Computed values

We ran DFT-PBEsol on a (010)-oriented surface of calcium magnesium silicide (CaMgSi) (space group Pnma) (film thickness 4.4 Å) and found that its surface energy γ is 0.97 J/m2.
When HfCoNiSi2 (space group I-4m2) is calculated with PET-OMat-S (machine-learned potential), the bulk modulus B_0 is 179 GPa.
When ZrNbN2 (space group P-6m2) is calculated with AM05, the N(E) within ~0.2 eV of E_F is 0.375 states/eV per atom and the average electron speed at the Fermi level is 4.392 10⁵ m/s.
We ran DFT-PBEsol on MgAgAs-type LuNiSb(110) surface (film thickness 8.7 Å) and found that its mean NN distance is 2.592 angstrom, its geometric slab thickness excluding atomic radii is 6.769 angstrom and its minimum interatomic distance is 2.524 angstrom.
When AlB2-type hafnium diboride (space group P6/mmm) is calculated with DFT-PBEsol, the E_f is -1.08 eV/atom. In experiments on it, the formation enthalpy is -328.9 kJ/mol (hexagonal, 298 K).
When a neutral N vacancy in wurtzite aluminum nitride (space group P63mc) (36-atom simulation cell) is calculated with DFT-r2SCAN, the total spin magnetic moment of the cell is 1 μB and the largest atomic spin magnetic moment is 0.044 μB.
We ran DFT-PBE on a (010) film of BeNi3Al2 (about 12 Å thick ({110} on the underlying cubic axes), with In for the outermost Al) and found that its work function φ is 3.90 eV.
When Au3Li (space group Pm-3m) is calculated with PW91, the average electron speed at the Fermi level is 8.280 10⁵ m/s.